DFT results

Compound & Space group & System & Functional & Remark & Result \\
\hline
NaLi2WO3F3 & R3 & - & G0W0+BSE & - & binding energy of the lowest direct exciton 3.152 eV; energy of the lowest bright exciton 5.834 eV; refractive index at 589 nm with excitons 1.666 \\
Au2Ca2BiSb & P-4m2 & - & HSE06 & - & volume 27 Å³/atom \\
YLuPBiO8 & I-4m2 & - & LDA & - & mean electron effective mass 0.56 m_e \\
In3PAs2 & I4/mmm & - & MACE-MPA-0 (machine-learned potential) & without LO-TO splitting & highest zone-center phonon frequency 210 cm-1 \\
TiNbCN & P21/m & - & optB88-vdW & - & density of states within about 0.2 eV of the Fermi level 0.334 states/eV per atom \\
CaGe2Zn2 & I4/mmm & on the lattice of CaCu2Zn2 & LDA (VWN) & - & calculated band gap 0.0 eV \\
Zr2CSb & P63/mmc & - & OFR2 & - & density of states within about 0.2 eV of the Fermi level 0.524 states/eV per atom \\
Sr2Si3Al5 & P-4m2 & - & HSE06 & doubtful: it includes the strain energy of another functional's geometry & formation energy -0.2 eV/atom \\
CoSe & P63/mmc & - & HSE06 & - & calculated band gap 0.0 eV \\
Ti2Pt3 & C2/m & - & r2SCAN & - & formation energy -1.0 eV/atom \\
Si3CO8 & C2 & - & r2SCAN & - & volume 14 Å³/atom \\
HgZn3SeTe3 & R3m & at 1 GPa & r2SCAN & without LO-TO splitting & highest zone-center phonon frequency 221 cm-1 \\